First-principles data

Crystal	Space group	Theory	Elastic stiffness constant C44 [GPa]	νH	vL (polycrystal) [km/s]	Polycrystalline shear wave velocity [km/s]	θD from elastic constants [K]
Ti₃TaHf₂N₆	R32, #155	SevenNet-l3i5 (machine-learned potential)	100.5	0.312	6.836	3.572	543.7